Calculated properties

- tetragonal KAgC2 (P4/mmm), (110)-plane biaxial strain: -2.25%: HSE06 computed band gap 3.30 eV